First-principles data

Ba<sub>3</sub>Ta<sub>3</sub>O<sub>10</sub> (space group Cmcm, No. 63) was studied in r2SCAN, where its surface energy of the lowest termination of the easiest face equals 0.55 J/m².
La<sub>2</sub>SbTe (space group P4/mmm, No. 123) was studied in r²SCAN+rVV10, where its surface energy of the lowest termination of the easiest face equals 0.56 J/m² and its work function of the lowest termination of the easiest face equals 2.73 eV.
SrY<sub>2</sub>Zr<sub>6</sub>N<sub>9</sub> (space group P-3m1, No. 164) was studied in r2SCAN, where its surface energy of the lowest termination of the easiest face equals 1.22 J/m² and its work function of the lowest termination of the easiest face equals 3.15 eV.
Ti3Os4Si (space group Im-3m) (element: Si) was studied in r2SCAN, where its surface energy of the lowest termination of the easiest face equals 2.55 J/m² and its share of Si in the easiest face as seen from above equals 50 %.